Calculated properties

r2SCAN+rVV10 run on clean W(110), band of the antisymmetric C-H stretch of CH3 bonded to C (2 modes per cell) at the reacting site after the step EtSH → SEt* + H* (EtSH dissociates at a bond to H), simulation cell of 1.1 nm² (remark: the product may have lower forms) finished: average length of the stretching bonds = 1.093 Å, Cartesian harmonic force constant k coupling the two atoms along their bond = 29.9 eV/Å²
DFT (PBEsol) run on α-cristobalite SiO₂(101) with a single-silanol density of 4.9 nm⁻², band of the Si-O stretch of OH bonded to Si (the lower in wavenumber of 2 such; 3 modes per cell) at the reacting site after the step Ge-O-H* + HfCl4 → Ge-O-HfCl3* + HCl (earlier: GeCl4 binds at O-H and loses Cl as HCl, then H2O replaces the grafted group's Cl with OH, releasing HCl (three times)), simulation cell of 1.6 nm² (remark: the product may have lower forms) finished: average length of the stretching bonds = 1.635 Å
rev-vdW-DF2 run on β-Si3N4(0001) with 6.0 NH2 and 6.0 NH per nm², band of the symmetric N-H stretch of NH2 bonded to Hf (one mode per cell) at the reacting site before the step N-Hf(NH2)(NMe2)2* + NH3 → N-Hf(NH2)2(NMe2)* + HNMe2 (earlier: Hf(NMe2)4 binds at N-H and loses NMe2 as HNMe2, then NH3 replaces the grafted group's NMe2 with NH2, releasing HNMe2), 1.5 nm² cell finished: average length of the stretching bonds = 1.023 Å
r2SCAN+rVV10 run on Si(100)-(2×1), with one H on each dimer atom, band of the C-C stretch of CH bonded to two C (mixed with the bend of CH bonded to two C; the 2nd highest in wavenumber of 3 such; one mode per cell) at the reacting site after the step Si-H* + CoCp2 → Si-C5H5* + CoH(C5H5), 1.2 nm² cell (remark: the product may have lower forms) finished: average length of the stretching bonds = 1.369 Å, Cartesian harmonic force constant k coupling the two atoms along their bond = 38.8 eV/Å², contrib. of named motion to band = 77 %
rev-vdW-DF2 run on a-Al₂O₃ terminated by OH at an areal density of 7.2 nm⁻², band of the O-H stretch of hydrogen-bonded OH bonded to two Al (the higher in wavenumber of 2 such; one mode per cell), simulation cell of 1.1 nm² (remark: one small patch, and a learned potential made the glass) finished: average length of the stretching bonds = 0.989 Å
rev-vdW-DF2 run on Ge(111) slab with a single H atom adsorbed on every top-layer atom, band of the antisymmetric C-H stretch of CH3 bonded to N (the lower in wavenumber of 2 such; 9 modes per cell) at the reacting site after the step Ge-H* + Hf(NMe2)4 → Ge-Hf(NMe2)3* + HNMe2, simulation cell of 1.2 nm² (remark: the product may have lower forms) finished: average length of the stretching bonds = 1.109 Å
rev-vdW-DF2 run on clean MgO(100) slab, band of the C-H stretch of CH3 bonded to N (the 3rd highest in wavenumber of 3 such; 2 modes per cell) at the reacting site after the step SiMe3(NMe2) → SiMe3* + NMe2*, simulation cell of 1.4 nm² (remark: the product may have lower forms) finished: average length of the stretching bonds = 1.133 Å
r2SCAN+rVV10 run on clean Ni(111), band of the symmetric Ni-Cl stretch of Cl bonded to three Ni (mixed with the motion of the slab's own bonds; one mode per cell) at the reacting site after the step MoO2Cl2 → MoO2Cl* + Cl*, simulation cell of 0.8 nm² (remark: the product may have lower forms) finished: average length of the stretching bonds = 2.286 Å, Cartesian harmonic force constant k coupling the two atoms along their bond = 3.4 eV/Å², contrib. of named motion to band = 67 %
DFT (PBEsol) run on hydroxyl-terminated monoclinic HfO₂(1̄11) with 2.3 terminal and 2.3 bridged OH per nm², band of the Hf-F stretch of F bonded to Hf and Mo (the higher in wavenumber of 2 such; 2 modes per cell) at the reacting site before the step O-MoF5* + H2O → O-MoF4(OH)* + HF (earlier: MoF6 binds at O-H and loses F as HF), simulation cell of 1.3 nm² (remark: other bonds also changed, which the equation doesn't show) finished: average length of the stretching bonds = 2.078 Å
rev-vdW-DF2 run on a-InGaZnO₄ terminated by OH at an areal density of 6.9 nm⁻², band of the Si-H stretch of SiH2 bonded to two O (the lower in wavenumber of 2 such; one mode per cell) at the reacting site after the step O-H* + O-SiH3* → (O)2SiH2* + H2 (earlier: SiH3(NiPr2) binds at O-H and loses NiPr2 as HNiPr2), simulation cell of 1.2 nm² (remark: one small patch, and a learned potential made the glass; the product may have lower forms) finished: average length of the stretching bonds = 1.510 Å
r2SCAN+rVV10 run on clean Ir(111), band of the Ir-H stretch of IrH bonded to 9 Ir (one mode per cell) at the reacting site before the step Cl* + H* → HCl (earlier: HCl dissociates at a bond to H), simulation cell of 1.0 nm² finished: average length of the stretching bonds = 1.592 Å, Cartesian harmonic force constant k coupling the two atoms along their bond = 16.5 eV/Å²
rev-vdW-DF2 run on hydroxylated (1̄11) face of monoclinic-phase ZrO₂ with bridge-bonded OH at an areal density of 4.5 nm⁻², band of the Hf-Cl stretch of Cl bonded to Hf (one mode per cell) at the reacting site before the step O-H* + O-HfCl3* → (O)2HfCl2* + HCl (earlier: HfCl4 binds at O-H and loses Cl as HCl), simulation cell of 1.3 nm² finished: average length of the stretching bonds = 2.390 Å
r2SCAN+rVV10 run on zinc-blende ZnS(110) slab bearing two intact H₂S, one SH and one H for every three surface Zn atoms, band of the Mo-O stretch of O bonded to Mo (the higher in wavenumber of 2 such; one mode per cell) at the reacting site after the step S-H* + MoO2Cl2 → S-MoO2Cl* + HCl, simulation cell of 1.2 nm² (remark: the product may have lower forms) finished: average length of the stretching bonds = 1.684 Å, Cartesian harmonic force constant k coupling the two atoms along their bond = 49.8 eV/Å²
DFT (PBEsol) run on Ru(0001), with a quarter layer of O in hcp hollows (2×2), band of the Hf-N stretch of N bonded to two C and Hf (mixed with the rock of CH3 bonded to N; the higher in wavenumber of 2 such; one mode per cell) at the reacting site after the step Hf(NMe2)4 → Hf(NMe2)3* + NMe2*, 1.0 nm² cell (remark: the product may have lower forms) finished: average length of the stretching bonds = 2.056 Å
DFT (PBEsol) run on clean GaN(101̄0) slab, band of the symmetric C-H stretch of CH3 bonded to Si (the higher in wavenumber of 2 such; 2 modes per cell) at the reacting site after the step SiMe3(NMe2) → SiMe3* + NMe2*, simulation cell of 1.0 nm² (remark: the product may have lower forms) finished: average length of the stretching bonds = 1.104 Å
DFT (PBEsol) run on clean Mo(110), band of the C-C stretch of CH3 bonded to C (mixed with the rock of CH3 bonded to C; the 2nd highest in wavenumber of 3 such; one mode per cell) at the reacting site after the step SiH3(NiPr2) → SiH3* + NiPr2*, simulation cell of 1.1 nm² (remark: the product may have lower forms) finished: average length of the stretching bonds = 1.523 Å